Simulation summary

Within PBEsol, Ta4AuC2P [P-6m2] is found to have a mean density of states in a window of roughly ±0.2 eV centred on E_F of 0.395 states/eV per atom. Within PBEsol, Nb3WMo3 [Fmm2] (-2.25% uniaxial deformation along [010]) is found to have a mean density of states in a window of roughly ±0.2 eV centred on E_F of 0.590 states/eV per atom, an E_strain of 6.699 meV per atom and an applied uniaxial stress (σ > 0 for tension) of -5.723 GPa. La3AuN3 [P4/mmm] was studied in r2SCAN+SOC, where its mean density of states in a window of roughly ±0.2 eV centred on E_F equals 0.250 states/eV per atom. AuCuGaAl [F-43m] was studied in r²SCAN, where its mean density of states in a window of roughly ±0.2 eV centred on E_F equals 0.405 states/eV per atom and its avg. Fermi velocity v_F equals 8.842 10⁵ m/s. CaCu2Al [R-3m] was studied in r²SCAN, where its mean density of states in a window of roughly ±0.2 eV centred on E_F equals 0.409 states/eV per atom, its avg. Fermi velocity v_F equals 7.754 10⁵ m/s, its Voigt–Reuss–Hill shear modulus equals 34.52 GPa, its VRH Young's modulus equals 87.32 GPa, its C11 equals 165.6 GPa and its C12 equals 51.00 GPa. Rh4Zn3Bi [I4/mmm] was studied in HSE06, where its mean density of states in a window of roughly ±0.2 eV centred on E_F equals 0.144 states/eV per atom. SrMgHg2In2 [P-3m1] was studied in WC, where its mean density of states in a window of roughly ±0.2 eV centred on E_F equals 0.433 states/eV per atom. Within HSE06, Ta2V4FeIr [Pm] (+1% uniaxial strain along [010], other dimensions held) is found to have a mean density of states in a window of roughly ±0.2 eV centred on E_F of 0.425 states/eV per atom. Ba3Cu [Cmmm] (lattice fixed to that of Ba3Ni) was studied in r²SCAN, where its mean density of states in a window of roughly ±0.2 eV centred on E_F equals 1.359 states/eV per atom and its avg. Fermi velocity v_F equals 2.223 10⁵ m/s. MoNi7 [P-6m2] ((0001) in-plane biaxial strain of +1%, no out-of-plane cell relaxation) was studied in HSE12s, where its mean density of states in a window of roughly ±0.2 eV centred on E_F equals 0.603 states/eV per atom, its E_strain equals 3.556 meV per atom and its half-trace of the in-plane stress tensor (compression negative) equals 4.994 GPa. Sr2Au2InGa5 [C2] was studied in r²SCAN, where its mean density of states in a window of roughly ±0.2 eV centred on E_F equals 0.353 states/eV per atom, its Voigt–Reuss–Hill shear modulus equals 30.48 GPa, its VRH Young's modulus equals 79.35 GPa, its isotropic Poisson ratio (VRH) equals 0.302, its polycrystalline longitudinal sound velocity equals 3.702 km/s and its aggregate shear-wave velocity V_S equals 1.972 km/s. Within r2SCAN+rVV10, CsTiS2 [R3m] (remark: doubtful) is found to have a mean density of states in a window of roughly ±0.2 eV centred on E_F of 0.333 states/eV per atom and an avg. Fermi velocity v_F of 2.047 10⁵ m/s. Mn3Co5 [Pmm2] (+1.5% biaxial strain parallel to (001)) was studied in PBEsol, where its mean density of states in a window of roughly ±0.2 eV centred on E_F equals 1.282 states/eV per atom, its spin polarisation of the electronic states near the Fermi level equals 9.51 %, its largest on-site spin moment equals 1.125 μ_B and its half-trace of the in-plane stress tensor (compression negative) equals 8.223 GPa. Within WC, MoWCo4Ni2 [Cmmm] (+2.4% biaxial strain parallel to (010)) is found to have a mean density of states in a window of roughly ±0.2 eV centred on E_F of 1.223 states/eV per atom. Within vdW-DF, Cd2AuZn3 [R-3m] (+2% biaxial strain in the (0001) plane, other dimensions held) is found to have a mean density of states in a window of roughly ±0.2 eV centred on E_F of 0.252 states/eV per atom. ScAuAl [P-62m] was studied in HSE12s, where its mean density of states in a window of roughly ±0.2 eV centred on E_F equals 0.226 states/eV per atom.